First-principles data

According to r2SCAN, GaAl2As3(010) [Imm2] (18.1 Å thin film) has an electron affinity χ of 4.19 eV.
According to MACE-MPA-0 (machine-learned potential), LaYSb2 [R-3m] has a bulk modulus K of 54 GPa.